First-principles data

We ran mBEEF on MgRh6Si4 (space group P-6m2) and found that its near-Fermi-level density of states (DOS, window half-width ≈ 0.4 eV) is 0.364 states/eV per atom.